[PBEsol on r2SCAN+rVV10 geometries] unsupported (010) nanosheet comprising 6 cationic layers of orthorhombic Pca21-HfO2, polar axis c, 2×1 cell, bare, doped with 1 Ti for Hf per 53 Å² cell, dopants in the outermost cation layer at the face with the higher vacuum level before doping (remark: not checked against measurements): solution energy (taking up rutile TiO2 and giving off monoclinic HfO2) = -0.661 eV per Ti, change on doping in the vacuum-level step (face with the higher vacuum level before doping minus face with the lower vacuum level before doping) = -0.19 eV
[PBEsol on r2SCAN+rVV10 geometries] a free-standing (-111) film of 6 cation layers cut from monoclinic (P21/c) Hf0.5Zr0.5O2, Hf and Zr in alternate planes, with 2 H2O taken up on each face, doped with 1 Ti for Hf per 44 Å² cell, dopants in the middle layers (remark: not checked against measurements): solution energy (taking up rutile TiO2 and giving off monoclinic HfO2) = 0.303 eV per Ti